Simulation summary

C7H13ClOPdS [P-1, triclinic] / r2SCAN+rVV10 / electron mass (at 8° from [1−11]): 3.4 m_e / electron mass (at 19° from a): 8.4 m_e / electron mass (at 10° from [1−1−1]): 14 m_e
RhSi2 [Cmce] / r2SCAN / wavelength (dip in reflectance): 470 nm / reflectance (dip in reflectance): 35 %
Sr3CaS4 [Cmmm] / GW (G0W0@r2SCAN) / calculated band gap: 4.38 eV
YAg3Pd4O12 [Im-3] / r2SCAN / electrons per atom (filled shells, Ag 4d): 9.3 / band centre from the Fermi level (filled shells, Ag 4d): -4.30 eV / electrons per atom (filled shells, Y 4d): 1.0 / band centre from the Fermi level (filled shells, Y 4d): -4.06 eV / electrons per atom (filled shells, Pd 4d): 8.0 / band centre from the Fermi level (filled shells, Pd 4d): -4.05 eV
Cs3Rb3Te2Se4 [P-62m] / r2SCAN+rVV10 / volume: 43.9 Å³ per atom
EuV2O6 [C2/m] / r2SCAN / electrons per atom (filled shells, O 2p): 4.8 / band centre from the Fermi level (filled shells, O 2p): -4.74 eV
Y5Rh2Ga [I4/mcm, tetragonal] / r2SCAN / volume: 24.4 Å³ per atom
Zr2TiAgC [P4/mmm, tetragonal] / r2SCAN / mean Bader charge (Zr): 1.52 e / mean Bader charge (Ti): 1.28 e / mean Bader charge (Ag): -1.92 e / mean Bader charge (C): -2.40 e